* zinc blende Al0.67Sc0.33N with C on 4.17% of the anion sites and O on 4.17% of the anion sites, fully relaxed Al32Sc16C2N44O2 supercell, one special quasi-random structure: r2SCAN meta-GGA (remark: not checked against measurements) a 4.544 Å
* rock-salt phase of Al0.75Sc0.25N containing 8.33 at.% Be (cation basis) and 8.33 at.% O (anion basis), fully relaxed Al32Sc12Be4N44O4 supercell, one special quasi-random structure: DFT (PBEsol) (remark: not checked against measurements) a 4.165 Å
* (Ca, Si)-codoped Al0.67Sc0.33N in the rocksalt structure (2.08% and 2.08% of cation sites, respectively), fully relaxed Al30Sc16SiCaN48 supercell, one special quasi-random structure: r2SCAN+rVV10 (remark: not checked against measurements) a 4.228 Å
* anatase cell of 16 TiO2 units with 1 Nd and 1 Ta occupying Ti positions, stress-free Pm cell, most stable ordering found, in the frame of the ideal anatase cell with a ≤ b: DFT-LDA (remark: not checked against measurements) lattice constant a 3.748 Å, cell length b 3.766 Å, unit cell parameter c 9.863 Å, V_cell/Z 34.81 Å3, maximum angular distortion of the unit cell from 90° 0.7 °
* KNbO3 perovskite, (110) epilayer, -2% equibiaxial strain, Amm2, pseudocubic axes chosen so that a ≤ b: r2SCAN+rVV10 (remark: not checked against measurements) lattice constant a 4.003 Å, cell length b 4.003 Å, unit cell parameter c 3.927 Å, V_cell/Z 62.89 Å3, mean metal–anion–metal bridging angle between octahedra 171.7 °, maximum angular distortion of the unit cell from 90° 2.2 °
* wurtzite ZnS with Ca on 4.17% of the cation sites, stress-free, one quasi-random Zn46Ca2S48 cell: HSE06 hybrid DFT (remark: not checked against measurements) a 3.862 Å, c lattice parameter 6.307 Å
* polar Pca2₁ phase of HfO2 with 9.38 cat.% Y and 9.38 cat.% V, fully relaxed Hf26Y3V3O64 supercell, one special quasi-random structure: DFT-LDA (remark: not checked against measurements) a 5.221 Å, b-axis length 4.972 Å, c lattice parameter 5.021 Å
* layered hexagonal (held flat) ZnO with Li on 8.33% of the cation sites and Al on 8.33% of the cation sites, stress-free, one quasi-random Zn40Li4Al4O48 cell: r2SCAN meta-GGA (remark: not checked against measurements) a 3.398 Å, c lattice parameter 4.407 Å
* titanium-doped Hf0.5Zr0.5O2 in the polar Pca2_1 phase, Ti on 12.5% of cation sites, (001) film, εxx = εyy = -2%, single SQS cell (Hf14Zr14Ti4O64): DFT-LDA (remark: not checked against measurements) a 5.068 Å, b-axis length 4.854 Å, c lattice parameter 5.053 Å
* (001)-oriented anatase TiO2/GeO2 superlattice, cation planes per layer: 5 and 1 alternating, stress: 0, space group: I-4m2, axes: ideal anatase cell, a ≤ b: DFT-LDA (remark: not checked against measurements) lattice constant a 3.714 Å, cell length b 3.714 Å, unit cell parameter c 9.547 Å, V_cell/Z 32.92 Å3
* Sr-Hf codoped zincblende GaN with 4.17% and 4.17% of the cations replaced, respectively, fully relaxed Ga44Sr2Hf2N48 supercell, one special quasi-random structure: DFT (PBEsol) (remark: not checked against measurements) a 4.557 Å
* ZnO in the flat-layer P6_3/mmc-type hexagonal structure (planarity imposed), cation sites 2.08% occupied by Si and 2.08% vacant for charge neutrality, fully relaxed Zn46SiO48 supercell, one special quasi-random structure: r2SCAN meta-GGA (remark: not checked against measurements) a 3.416 Å, c lattice parameter 4.454 Å